DFT results

compound	space group	functional	result
Ti3Bi6TeO18	P1, No. 1	r2SCAN shifted to the HSE06 gap	refractive index n at 47° from [010] (λ = 589 nm) 2.40; refractive index n at 45° from [010] (λ = 589 nm) 2.41; principal refractive index at 589 nm (26° from a) 2.44
C8H20F4O4Te	P2_1, No. 4	r2SCAN+rVV10 shifted to the HSE06 gap	refractive index for 589 nm light polarised parallel to the b-axis 1.55; principal refractive index at 589 nm (8° from a) 1.56; refractive index at 589 nm approximately along c* 1.58
Y6Sr2RaO12	P-6, No. 174	r2SCAN shifted to the HSE06 gap	n⊥c (λ = 589 nm) 1.95; refractive index at 589 nm for light polarized along c 1.98
Ba2Ca(VO)2(PO4)4	Pc	r2SCAN shifted to the HSE06 gap	refractive index at 38° from [001] at a wavelength of 589 nm 1.89; refractive index for 589 nm light polarised parallel to the b-axis 1.90; principal refractive index at 589 nm (51° from a) 1.95
ThAg2Rb2Se4	C2/m, No. 12	r2SCAN+rVV10 shifted to the HSE06 gap	RI (λ = 589 nm, ⊥ ab plane) 2.49; refractive index for 589 nm light polarised parallel to the b-axis 2.68; refractive index n along [100] at λ = 589 nm 2.71
FeMnCl5	C2/c, No. 15	r2SCAN+U+rVV10 shifted to the HSE06 gap	refractive index for 589 nm light polarised parallel to the b-axis 2.14; principal refractive index at 589 nm (10° from a) 2.24; refractive index at 589 nm approximately along c* 2.67
CeLi2K2Se4	C2/m, No. 12	r2SCAN+rVV10 shifted to the HSE06 gap	refractive index at 589 nm approximately along c* 2.48; principal refractive index at 589 nm (5° from a) 2.73; refractive index for 589 nm light polarised parallel to the b-axis 2.84
BiSiSe3	R-3, No. 148	r2SCAN+rVV10 shifted to the HSE06 gap	n⊥c (λ = 589 nm) 4.09; refractive index at 589 nm for light polarized along c 3.68
Hf2MnLi2Se6	C2/m, No. 12	r2SCAN shifted to the HSE06 gap	RI (λ = 589 nm, ⊥ ab plane) 2.78; principal refractive index at 589 nm (7° from a) 3.33; refractive index n at 7° from [010] (λ = 589 nm) 3.52
Al2SnO5	Cmcm	r2SCAN shifted to the HSE06 gap	refractive index n along [100] at λ = 589 nm 1.75; refractive index for 589 nm light polarised parallel to the b-axis 1.76; refractive index at 589 nm for light polarized along c 1.82
SnCa3S4	P4/mmm, No. 123	r2SCAN shifted to the HSE06 gap	n⊥c (λ = 589 nm) 3.27; refractive index at 589 nm for light polarized along c 2.71
RbKPaBr6	P-31c	r2SCAN+rVV10 shifted to the HSE06 gap	n⊥c (λ = 589 nm) 1.67; refractive index at 589 nm for light polarized along c 1.66
C14H16O4S	P-1, No. 2	r2SCAN+rVV10 shifted to the HSE06 gap	principal refractive index at 589 nm (19° from a) 1.62; refractive index at 30° from [001] at a wavelength of 589 nm 1.80; refractive index n at 9° from [010] (λ = 589 nm) 1.90
Mg2TeSe	R3m	r2SCAN+rVV10 shifted to the HSE06 gap	n⊥c (λ = 589 nm) 2.31; refractive index at 589 nm for light polarized along c 2.32
C10H12ClNO2	P-1, No. 2	r2SCAN+rVV10 shifted to the HSE06 gap	refractive index n at 20° from [010] (λ = 589 nm) 1.53; principal refractive index at 589 nm (37° from a) 1.80; refractive index at 36° from [001] at a wavelength of 589 nm 1.94
V2GdCs3O8	P-3m1, No. 164	r2SCAN shifted to the HSE06 gap	n⊥c (λ = 589 nm) 1.89; refractive index at 589 nm for light polarized along c 1.91
Cs3AuO	P63/mmc	r2SCAN+rVV10 shifted to the HSE06 gap	n⊥c (λ = 589 nm) 2.26; refractive index at 589 nm for light polarized along c 2.42
SnZnBi2O6	P2_1/c, No. 14	r2SCAN shifted to the HSE06 gap	refractive index for 589 nm light polarised parallel to the b-axis 2.42; refractive index at 14° from [001] at a wavelength of 589 nm 2.45; principal refractive index at 589 nm (21° from a) 2.47
K2PdO6H6	R-3, No. 148	r2SCAN shifted to the HSE06 gap	n⊥c (λ = 589 nm) 1.86; refractive index at 589 nm for light polarized along c 1.91
Ca6Sb3As	P2_1/c, No. 14	r2SCAN+rVV10 shifted to the HSE06 gap	refractive index at 19° from [001] at a wavelength of 589 nm 3.77; principal refractive index at 589 nm (16° from a) 4.01; refractive index for 589 nm light polarised parallel to the b-axis 4.13
OsBaK2O5	Immm, No. 71	r2SCAN shifted to the HSE06 gap	refractive index n along [100] at λ = 589 nm 3.63; refractive index for 589 nm light polarised parallel to the b-axis 2.40; refractive index at 589 nm for light polarized along c 2.20
NH4Gd(C2O4)2·H2O	P2/c, No. 13	r2SCAN+rVV10 shifted to the HSE06 gap	refractive index for 589 nm light polarised parallel to the b-axis 1.59; principal refractive index at 589 nm (17° from a) 1.62; refractive index at 59° from [001] at a wavelength of 589 nm 1.70
C7H11N3O3	P-1, No. 2	r2SCAN+rVV10 shifted to the HSE06 gap	principal refractive index at 589 nm (7° from a) 1.59; refractive index n at 21° from [010] (λ = 589 nm) 1.86; refractive index at 589 nm approximately along c* 2.64
CoTl2Cl2F2	C2/m, No. 12	r2SCAN+U+rVV10 shifted to the HSE06 gap	refractive index at 589 nm approximately along c* 1.97; principal refractive index at 589 nm (6° from a) 2.00; refractive index for 589 nm light polarised parallel to the b-axis 2.02
V2TiO6	Cm, No. 8	r2SCAN+U shifted to the HSE06 gap	principal refractive index at 589 nm (31° from a) 2.33; refractive index n at 6° from [010] (λ = 589 nm) 2.37; refractive index at 13° from [001] at a wavelength of 589 nm 2.65
C18H14Cl2PdS2	P-1, No. 2	r2SCAN+rVV10 shifted to the HSE06 gap	principal refractive index at 589 nm (43° from a) 1.90; refractive index n at 39° from [010] (λ = 589 nm) 1.92; refractive index at 27° from [001] at a wavelength of 589 nm 2.03
MnSr6N5	P6_3/mcm, No. 193	r2SCAN shifted to the HSE06 gap	n⊥c (λ = 589 nm) 2.67; refractive index at 589 nm for light polarized along c 3.19
scheelite-type CrYO4	-	r2SCAN+U shifted to the HSE06 gap	n⊥c (λ = 589 nm) 2.35; refractive index at 589 nm for light polarized along c 2.22
C12H18N2O3S	P-1	r2SCAN+rVV10 shifted to the HSE06 gap	refractive index at 49° from [001] at a wavelength of 589 nm 1.57; principal refractive index at 589 nm (37° from a) 1.76; index of refraction at 589 nm for light polarized almost perpendicular to the ac-plane 1.81
Hf2BaLiF11	I4/m, No. 87	r2SCAN shifted to the HSE06 gap	n⊥c (λ = 589 nm) 1.56; refractive index at 589 nm for light polarized along c 1.57
HgTl4F4	I4/m, No. 87	r2SCAN+rVV10 shifted to the HSE06 gap	n⊥c (λ = 589 nm) 2.41; refractive index at 589 nm for light polarized along c 2.48
CrNa2RbO4	I-42m, No. 121	r2SCAN+U shifted to the HSE06 gap	n⊥c (λ = 589 nm) 1.78; refractive index at 589 nm for light polarized along c 1.75